First-principles data

Formula & Case & Method & Remark & Harmonic O-H stretch wavenumber [cm-1] & O-H bond length [Å] & Bader charge of H [e] \\
\hline
interstitial H in amorphous InGaZnO4 (cooled at 3 K/ps) & charge -1, as a hydroxyl whose O is bonded to Ga at 1.94 Å, Ga at 2.07 Å, Zn at 2.50 Å, with the next O 1.93 Å from H & r2SCAN & a learned potential made the glass; this method's wavenumbers just missed their lab check & 3556 & 0.972 & 0.58 \\